DFT results

| formula | space group | method | remark | ZrN–ZrC mixing energy (P63/mmc endmembers as reference) [meV atom⁻¹] |
|---|---|---|---|---|
| hexagonal C2NZr3 | P6_322, hexagonal | PBEsol | doubtful | 21.47 |